First-principles data

Q: What does DFT-r2SCAN give for v_Cu⁰ in Al6 Cu2 Ru1 [P3̄m1, #164] (periodic cell with 36 atoms)?
A: The average outward breathing displacement of the defect's nearest neighbours is -0.051 Å and the maximum atomic displacement in the host lattice is 0.692 Å.

Task: estimate the DFT-PBEsol result for v_Hf⁰ (site 1 of 2) in ordered Hf₀.₇₅Zr₀.₂₅O₂ [Pmm2, #25] (periodic cell with 24 atoms).
Answer: average outward breathing displacement of the defect's nearest neighbours 0.134 Å and maximum atomic displacement in the host lattice 0.175 Å

Task: estimate the DFT-PBEsol result for v_C⁰ (next to 4 Mo and 2 W) in ordered W₀.₅Mo₀.₅C [Pmm2, #25] (periodic cell with 32 atoms).
Answer: average outward breathing displacement of the defect's nearest neighbours 0.017 Å and maximum atomic displacement in the host lattice 0.028 Å

Q: What does DFT-PBEsol give for Si_Mn⁰ in B20 MnSi [P2₁3, #198] (periodic cell with 32 atoms)?
A: The average outward breathing displacement of the defect's nearest neighbours is 0.032 Å and the maximum atomic displacement in the host lattice is 0.159 Å.

Task: estimate the PBE+D3(BJ) result for v_In⁰ (site 3 of 4) in ordered InTe₀.₂₅Se₀.₅S₀.₂₅ [P3m1, #156] (periodic cell with 32 atoms).
Answer: average outward breathing displacement of the defect's nearest neighbours -0.723 Å and maximum atomic displacement in the host lattice 1.152 Å

Task: estimate the DFT-r2SCAN result for a neutral Ga-on-Al antisite in InGa2AlO6 [R3] (40-atom cell).
Answer: average outward breathing displacement of the defect's nearest neighbours 0.056 Å and maximum atomic displacement in the host lattice 0.069 Å

Q: What does PBE+D3(BJ) give for v_As⁰ in As1 Hf1 I1 [P3m1, #156] (biaxially strained by -1% in the (0001) plane (ordered-cell indices), supercell of 27 atoms)?
A: The average outward breathing displacement of the defect's nearest neighbours is 0.008 Å and the maximum atomic displacement in the host lattice is 0.080 Å.

Q: What does DFT-PBEsol give for v_S⁰ in cattierite (CoS₂) (periodic cell with 24 atoms)?
A: The average outward breathing displacement of the defect's nearest neighbours is 0.045 Å and the maximum atomic displacement in the host lattice is 0.163 Å.

Task: estimate the DFT-PBEsol result for v_Nb⁰ (site 1 of 2) in Hf1 N4 Nb3 [Imm2, #44] (periodic cell with 32 atoms).
Answer: average outward breathing displacement of the defect's nearest neighbours 0.058 Å and maximum atomic displacement in the host lattice 0.098 Å

Q: What does DFT-PBEsol give for v_Ni⁰ in hexagonal CsNiF₃ (periodic cell with 30 atoms)?
A: The average outward breathing displacement of the defect's nearest neighbours is 0.344 Å and the maximum atomic displacement in the host lattice is 0.427 Å.

Q: What does DFT-r2SCAN give for Ca_Mg⁰ in Ca1 Hf2 Mg1 P4 [P4/mmm, #123] (periodic cell with 64 atoms)?
A: The average outward breathing displacement of the defect's nearest neighbours is 0.086 Å and the maximum atomic displacement in the host lattice is 0.087 Å.

Task: estimate the DFT-PBE result for v_Cu⁰ in Ca1 Cu1 F4 [I4/mcm, #140] (periodic cell with 24 atoms).
Answer: average outward breathing displacement of the defect's nearest neighbours 0.151 Å and maximum atomic displacement in the host lattice 0.629 Å

Task: estimate the r2SCAN+D3(BJ) result for Sn_Se⁰ (site 5 of 6) in Hf1 Pt1 Se6 Sn1 [P3m1, #156] (periodic cell with 36 atoms).
Answer: average outward breathing displacement of the defect's nearest neighbours 0.009 Å and maximum atomic displacement in the host lattice 0.078 Å

Q: What does DFT-PBEsol give for v_Ta⁰ (next to 12 Co, 3 Nb and 1 Ti) in Co8 Nb1 Ta2 Ti1 [P3m1, #156] (periodic cell with 36 atoms)?
A: The average outward breathing displacement of the defect's nearest neighbours is -0.039 Å and the maximum atomic displacement in the host lattice is 0.326 Å.

Q: What does DFT-r2SCAN give for a neutral Th-on-Y antisite in YTh3 [Pm-3m] (32-atom cell)?
A: The average outward breathing displacement of the defect's nearest neighbours is -0.010 Å and the maximum atomic displacement in the host lattice is 0.010 Å.

Task: estimate the DFT-PBEsol result for v_Ta⁰ in B4 Sc1 Ta1 [Pmmm, #47] (periodic cell with 24 atoms).
Answer: average outward breathing displacement of the defect's nearest neighbours 0.009 Å and maximum atomic displacement in the host lattice 0.044 Å

Q: What does DFT-PBEsol give for v_P⁰ (next to 3 B and 1 Ga) in B1 Ga1 P2 [R3m, #160] (periodic cell with 28 atoms)?
A: The average outward breathing displacement of the defect's nearest neighbours is 0.165 Å and the maximum atomic displacement in the host lattice is 0.658 Å.

Task: estimate the DFT-PBEsol result for a neutral Na vacancy (next to 6 Br) in Na2NBr [P-6m2] (32-atom cell).
Answer: average outward breathing displacement of the defect's nearest neighbours 0.036 Å and maximum atomic displacement in the host lattice 0.185 Å

Task: estimate the DFT-PBEsol result for a neutral Pt-on-Y antisite in L12 YPt3 [Pm-3m] (32-atom cell).
Answer: average outward breathing displacement of the defect's nearest neighbours -0.059 Å and maximum atomic displacement in the host lattice 0.059 Å

Task: estimate the DFT-PBE result for v_Al⁰ (next to 4 P) in ordered AlP₀.₅As₀.₅ [R3m, #160] (periodic cell with 32 atoms) (remark: doubtful: the cell, or its vacuum, may be too small for this result).
Answer: average outward breathing displacement of the defect's nearest neighbours 0.309 Å and maximum atomic displacement in the host lattice 0.899 Å

Q: What does DFT-PBE give for v_Sb⁰ (site 1 of 2) in ordered InP₀.₂₅Sb₀.₇₅ [Pmm2, #25] (periodic cell with 32 atoms)?
A: The average outward breathing displacement of the defect's nearest neighbours is -0.162 Å and the maximum atomic displacement in the host lattice is 0.883 Å.

Q: What does DFT-PBEsol give for v_Sc⁰ in ordered Sc₀.₂₅In₀.₂₅Al₀.₅N [P2/m, #10] (periodic cell with 32 atoms)?
A: The average outward breathing displacement of the defect's nearest neighbours is 0.124 Å and the maximum atomic displacement in the host lattice is 0.130 Å.

Q: What does rev-vdW-DF2 give for Se_W⁰ (next to 3 Se and 3 Te) in ordered W₀.₅Mo₀.₅Se₀.₅Te₁.₅ [Cm, #8] (periodic cell with 24 atoms)?
A: The average outward breathing displacement of the defect's nearest neighbours is 0.211 Å and the maximum atomic displacement in the host lattice is 0.586 Å.

Q: What does DFT-PBEsol give for v_Ba⁰ (9-fold site) in Ba2 Co1 O4 [Pnma, #62] (periodic cell with 28 atoms) (remark: not the ground state)?
A: The average outward breathing displacement of the defect's nearest neighbours is 0.105 Å and the maximum atomic displacement in the host lattice is 0.400 Å.

Q: What does PBE+D3(BJ) give for Te_S⁰ (site 1 of 3) in ordered W₀.₅Mo₀.₅S₁.₅Te₀.₅ [P3m1, #156] (periodic cell with 24 atoms)?
A: The average outward breathing displacement of the defect's nearest neighbours is 0.068 Å and the maximum atomic displacement in the host lattice is 0.075 Å.

Task: estimate the DFT-PBEsol result for v_O⁰ (next to 2 As and 1 Ni) in As2 Ni1 O4 [P4₂/mbc, #135] (periodic cell with 28 atoms).
Answer: average outward breathing displacement of the defect's nearest neighbours -0.344 Å and maximum atomic displacement in the host lattice 0.630 Å

Task: estimate the r2SCAN+D3(BJ) result for Sn_Ge⁰ in ordered Sn₀.₅Ge₀.₅S₂ [P3m1, #156] (periodic cell with 24 atoms).
Answer: average outward breathing displacement of the defect's nearest neighbours 0.097 Å and maximum atomic displacement in the host lattice 0.099 Å

Q: What does DFT-PBE give for a neutral Hf-on-Cu antisite in CuFeHf2O6 [R3] (40-atom cell)?
A: The average outward breathing displacement of the defect's nearest neighbours is -0.161 Å and the maximum atomic displacement in the host lattice is 0.265 Å.

Task: estimate the DFT-PBE result for v_P⁰ in ordered TaAs₀.₅P₀.₅ [Imm2, #44] (periodic cell with 36 atoms).
Answer: average outward breathing displacement of the defect's nearest neighbours 0.011 Å and maximum atomic displacement in the host lattice 0.061 Å

Q: What does DFT-PBE give for a neutral N vacancy (site 1 of 4) in Hf2TiCN2 [P3m1] (36-atom cell)?
A: The average outward breathing displacement of the defect's nearest neighbours is 0.101 Å and the maximum atomic displacement in the host lattice is 0.166 Å.

Q: What does PBE+D3(BJ) give for v_S⁰ (site 7 of 7) in ordered Ta₀.₇₅Nb₀.₂₅S₁.₇₅Se₀.₂₅ [P3m1, #156] (periodic cell with 36 atoms)?
A: The average outward breathing displacement of the defect's nearest neighbours is 0.213 Å and the maximum atomic displacement in the host lattice is 0.493 Å.

Q: What does PBE+D3(BJ) give for a neutral Se vacancy (next to 3 W) in NbWS2Se2 [P3m1] (24-atom cell)?
A: The average outward breathing displacement of the defect's nearest neighbours is -0.055 Å and the maximum atomic displacement in the host lattice is 0.066 Å.